[r²SCAN] Ca-Pd compound Ca8Pd7 [Pm-3m, no. 221]: crystal density = 5.12 g cm⁻³, formation energy with respect to competing phases = 28 meV per atom, cohesive energy = 3.65 eV per atom, DOS(EF) = 0.39 per eV per atom
[r²SCAN] LiSiON [Pca21]: crystal density = 2.76 g cm⁻³, formation energy with respect to competing phases = -15 meV per atom, cohesive energy = 5.51 eV per atom
[r²SCAN] RbZn(NO2)3 [R3, no. 146]: crystal density = 3.48 g cm⁻³, cohesive energy = 3.75 eV per atom
[r²SCAN] Mg4V3O10(AsO4) [Cm, no. 8]: crystal density = 3.45 g cm⁻³, formation energy with respect to competing phases = 7 meV per atom, cohesive energy = 5.48 eV per atom
[r²SCAN] Pd-Cu-Sn compound Pd2CuSn [I4/mmm, no. 139]: crystal density = 10.67 g cm⁻³, formation energy with respect to competing phases = 11 meV per atom, cohesive energy = 4.22 eV per atom, DOS(EF) = 0.36 per eV per atom [measured: Pd2CuSn (cabriite, Pmmm): density 10.73 g/cm³ (X-ray density)]
[r²SCAN+rVV10] Na3NXe [Pm-3m, no. 221]: crystal density = 3.08 g cm⁻³, formation energy with respect to competing phases = 316 meV per atom, cohesive energy = 1.42 eV per atom
[r²SCAN] Mg2V2O7 [C2/m]: crystal density = 3.29 g cm⁻³, formation energy with respect to competing phases = 14 meV per atom, cohesive energy = 5.74 eV per atom [measured: Mg2V2O7 (triclinic, P-1): density 3.1 g/cm³ (observed density)]
[r²SCAN+rVV10] Sr3As10P4 [P21/c, no. 14]: crystal density = 4.38 g cm⁻³, formation energy with respect to competing phases = 34 meV per atom, cohesive energy = 3.49 eV per atom
[r²SCAN] lithium aluminum sulfide (LiAlS4) [P21/c, no. 14]: crystal density = 2.65 g cm⁻³, formation energy with respect to competing phases = 109 meV per atom, cohesive energy = 3.71 eV per atom
[r²SCAN] KNa(IO3)2 [P21, no. 4]: crystal density = 4.10 g cm⁻³, formation energy with respect to competing phases = 19 meV per atom, cohesive energy = 3.10 eV per atom
[r²SCAN] NaPt3B [P6/mmm]: crystal density = 13.91 g cm⁻³, formation energy with respect to competing phases = -70 meV per atom, cohesive energy = 5.37 eV per atom, DOS(EF) = 0.27 per eV per atom
[r²SCAN+rVV10] magnesium manganese arsenide (MgMn2As2) [P-3m1, no. 164]: crystal density = 4.90 g cm⁻³, formation energy with respect to competing phases = -11 meV per atom, cohesive energy = 3.52 eV per atom
[r²SCAN] Ba-Au compound BaAu [Pm-3m, no. 221]: crystal density = 8.75 g cm⁻³, formation energy with respect to competing phases = 27 meV per atom, cohesive energy = 3.49 eV per atom, DOS(EF) = 0.81 per eV per atom
[r²SCAN] zirconium iron silicide (ZrFe2Si2) [I4/mmm, no. 139]: crystal density = 6.03 g cm⁻³, formation energy with respect to competing phases = -22 meV per atom, cohesive energy = 5.43 eV per atom, DOS(EF) = 0.26 per eV per atom
[PBE] sodium barium antimonide (NaBaSb) [P63/mmc, no. 194]: crystal density = 4.40 g cm⁻³, formation energy with respect to competing phases = 44 meV per atom, cohesive energy = 2.72 eV per atom
[r²SCAN] lithium lutetium telluride (Li3Lu2Te4) [R-3m, no. 166]: crystal density = 6.28 g cm⁻³, formation energy with respect to competing phases = 62 meV per atom, cohesive energy = 3.78 eV per atom, DOS(EF) = 0.31 per eV per atom
[r²SCAN] Li-Ag-In compound Li3Ag4In [Im-3m, no. 229]: crystal density = 6.97 g cm⁻³, formation energy with respect to competing phases = 37 meV per atom, cohesive energy = 2.51 eV per atom, DOS(EF) = 0.26 per eV per atom
[r²SCAN] copper gallium tin sulfide (CuGaSnS4) [I-4, no. 82]: crystal density = 4.13 g cm⁻³, formation energy with respect to competing phases = 33 meV per atom
[r²SCAN+rVV10] potassium lithium selenide (KLi5Se3) [Imm2, no. 44]: crystal density = 2.80 g cm⁻³, formation energy with respect to competing phases = 163 meV per atom, cohesive energy = 3.16 eV per atom
[r²SCAN+rVV10] sodium calcium fluoride (NaCaF3) [Cmcm, no. 63], non-spin-polarized: crystal density = 2.93 g cm⁻³, cohesive energy = 4.86 eV per atom
[PBEsol] hafnium technetium hydride (Hf2TcH) [I-4m2, no. 119]: crystal density = 13.05 g cm⁻³, DOS(EF) = 0.65 per eV per atom
[r²SCAN] rock-salt cobalt monoxide [Fm-3m, no. 225]: crystal density = 6.58 g cm⁻³, formation energy with respect to competing phases = 120 meV per atom, cohesive energy = 4.86 eV per atom [measured: density 6.438 g/cm³ (rock salt, 299 K, X-ray density), cohesive energy 911.8 kJ/mol, or 4.725 eV per atom (standard enthalpy of atomisation at 298 K)]
[r²SCAN] Y4AsSe3 [I4/mmm, no. 139]: crystal density = 5.75 g cm⁻³, formation energy with respect to competing phases = 2 meV per atom, cohesive energy = 5.37 eV per atom, DOS(EF) = 0.41 per eV per atom
[r²SCAN] Ge3Se2Br2 [P21, no. 4]: crystal density = 4.38 g cm⁻³, formation energy with respect to competing phases = 53 meV per atom, cohesive energy = 3.10 eV per atom